Computed values

Zn3HgS3Se in Pm, No. 6 | r2SCAN+D4 | volume: 21.5 Å³ per atom
Co5Pd in P-3m1, No. 164, at 5 GPa | CHGNet 0.3.0 (machine-learned potential) | volume: 11.5 Å³ per atom
NaRbBi2Se4 in C2, No. 5 | SevenNet-0 (machine-learned potential) | volume: 33.5 Å³ per atom
Sr2OIBr in Ima2, -0.75% biaxial strain in the (100) plane | MACE-MPA-0 (machine-learned potential) | volume: 30.8 Å³ per atom